First-principles data

Ga(Ir) in A15 Nb3Ir (1 in 8) was studied in r2SCAN, where its substitution energy equals 1.01 eV.